PBE+D3(BJ) predicts that NSe3Zn [C2/m] has an average volume per atom of 19.5 Å³/atom.